Calculated properties

[a tunnelling model on r²SCAN (VASP, relaxed, spin orbit: False)] In for Si in plane 2 (site 3, with 4 Si as neighbours) at a contact of amorphous Ti0.33Si0.67 on Si, sample 4: log₁₀ of contact resistivity ρ_c in Ω-cm² = -9.31
[a tunnelling model on r²SCAN (VASP, relaxed, force limit: 0.01, spin orbit: False)] antimony dopant on germanium site 20 (surrounded by 7 Ti, 1 Ge and 1 Si) in an amorphous Ti0.50(Si,Ge)0.50 contact layer on Si0.5Ge0.5 (wide sample 6): log₁₀ of contact resistivity ρ_c in Ω-cm² = -8.84
[a tunnelling model on r²SCAN (VASP, relaxed)] As_Si at the a-Ti0.50Si0.50/Si contact (plane 2, site 1, 4 Si neighbours, sample 15): log₁₀ of contact resistivity ρ_c in Ω-cm² = -9.32
[a tunnelling model on HSE06 with spin–orbit coupling] indium replacing silicon at site 1 (surrounded by 1 Ge and 3 Si) in atomic layer 2 of sample 4 of an amorphous Ti0.33(Si,Ge)0.67 contact on Si0.5Ge0.5: log₁₀ of contact resistivity ρ_c in Ω-cm² = -8.95
[a tunnelling model on r²SCAN (our DFT code, on VASP's structure, k points: 4)] B for Si in plane 3 (site 1, with 4 Si as neighbours) at a contact of amorphous Ti0.50Si0.50 on Si, sample 26: log₁₀ of contact resistivity ρ_c in Ω-cm² = -9.04